Calculated properties

LaYCo3 (Cmcm) by r²SCAN -> E_form 0.0 eV atom⁻¹
Sr2Cu2SeSF2 (P4mm) by r2SCAN+SOC -> spin splitting of the valence band 0.00 meV, energy separation of the spin-split conduction bands 0.00 meV, CB spin-splitting coefficient α 0.06 eV Å
Li2EuSiS4 (I-42m) by r²SCAN -> computed Eg (direct) 0.79 eV
NaLi2BP2O8 (P-1) by r²SCAN -> m*_DOS (electrons) 0.58 mₑ, effective density of states at the conduction band edge at 300 K 1.1e+19 per cm³, splitting between the lowest and second-lowest conduction bands 1.94 eV, effective mass of holes 4.8 mₑ, valence band DOS mass 5.1 mₑ, NV (300 K) 2.9e+20 per cm³
Rb2HgU3Se8 (P1) by r2SCAN+rVV10 -> ΔE_hull 116 meV/atom, cohesive energy 4.26 eV atom⁻¹, volumetric mass density 5.89 g/cc, formation enthalpy with spin-orbit coupling -1.270 eV atom⁻¹
Pr2Re3Si5 (P4/mnc) by r²SCAN -> ⟨q_Bader⟩(Pr) 1.49 e, ⟨q_Bader⟩(Re) -0.75 e, ⟨q_Bader⟩(Si) -0.15 e
Rb3Np3SnS8 (R-3m) by r2SCAN+rVV10 -> electron mass m* in the basal (ab) plane 0.59 mₑ
LaPtIn2 (Cmcm) by r²SCAN -> R at λ = 450 nm 41 %, R at λ = 550 nm 50 %, R at λ = 633 nm 53 %, R at λ = 650 nm 53 %